Compound; Symmetry; Case; Functional; Remark; Result
Ag2Hg2AsI3; P-4m2; temperature: 600; self-consistent phonons (a learned potential corrected by r2SCAN, on DFT's structure as the potential relaxed it when warm); -; "lowest static frequency in the superlattice at 600 K by SCPH in a potential corrected to r2SCAN -5 cm⁻¹; static frequency of the softest mode that doubles the cell at 600 K by SCPH in a potential corrected to r2SCAN -5 cm⁻¹; static frequency of the lowest optical mode at Γ at 600 K by SCPH in a potential corrected to r2SCAN 16 cm⁻¹; static frequency of the lowest optical mode at Γ, if it's polar, at 600 K by SCPH in a potential corrected to r2SCAN 16 cm⁻¹; anharmonicity σ at 600 K by SCPH in a potential corrected to r2SCAN 0.55; vibrational free energy at 600 K by SCPH in a potential corrected to r2SCAN -290.4 meV per atom"
Li3Se4; C2; -; r2SCAN+rVV10; -; energy of formation -0.9 eV per atom
ZrNb13N; P4/mmm; -; r²SCAN; -; volume 17 Å³ per atom
Zr6Al3BC7; R3m; spin-orbit: if heavy; r²SCAN; -; resistivity at 300 K of a square wire 8 nm wide in r2SCAN, with any correction for spin-orbit coupling 48.5 μΩ cm
Ba3La2Ge2Se4; P63/mmc; -; r2SCAN+rVV10, for the best-conducting or the mean polarisation; above a zero of ε1 at 1.16 eV that is too damped to count; energy of the lowest plasmon for the best-conducting or the mean polarisation 11.52 eV
MnTaO4; Cmmm; -; r²SCAN; -; net moment 0.0 μB per atom
In2Ti9N8; P-3m1; -; GGA-PBEsol; -; volume 11 Å³ per atom
HfGeO4; I41/amd; -; r²SCAN; -; "density 7.51 g/cm³; energy above competing phases 20 meV/atom; cohesive energy 6.41 eV/atom"
MgZr3N4; Pm-3m; -; GGA-PBEsol; -; "shear modulus 176 GPa; Young's modulus 426 GPa"
Ga3GeSbAs2; Pmn21; -; HSE06; -; calculated least direct gap 0.51 eV
TlScSe2; P63/mmc; -; r²SCAN; -; volume 26 Å³ per atom
patronite VS4; C2/c; -; r²SCAN; -; "reflectance at 58.4 nm by TDDFT 17.5 %; reflectance at 30.4 nm by TDDFT 0.16 %; depth of absorption at 58.4 nm by TDDFT 12.3 nm; depth of absorption at 30.4 nm by TDDFT 159.6 nm"